r2SCAN+rVV10 gives one copper adatom on a 1×1 commensurate tantalum overlayer two atomic layers thick on Mo(110) (remark: the added element's arrangement is assumed) a shortest distance to an Ta atom at the most stable adsorption site of 2.56 Å, a vertical distance above the outermost atom of the clean surface, at the minimum-energy site of 1.96 Å, a Bader charge at the preferred adsorption site of -0.39 e and a size of the adatom's Hirshfeld spin moment at its lowest-energy binding site of 0.00 Bohr magnetons.